[r2SCAN meta-GGA] As vacancy close to the GaAs(110)/HfO2 interface, 3.1 Å deep in GaAs, measured from interface 1 (upper (110) face of GaAs against HfO2), 4 Ga neighbours (remark: one site in one model; shallow levels aren't counted; the defect moves or rebonds away from this site): stable charge with the Fermi level at the VBM of GaAs = 1 e, stable charge with the Fermi level at the CBM of GaAs = -3 e